First-principles data

## HfTeS (P2/m, no. 10), temperature: 600
Boltzmann equation in PET-MAD, on a structure that the potential relaxed and DFT didn't results
remark: without scattering by electrons; metallic, and in good metals electrons carry most of the heat; the lattice part leaves out scattering by electrons, so may be too high
lattice thermal conductivity along b at 600 K by the Boltzmann equation in a learned potential: 3.37 W/(m K)
lattice thermal conductivity along c at 600 K by the Boltzmann equation in a learned potential: 2.29 W/(m K)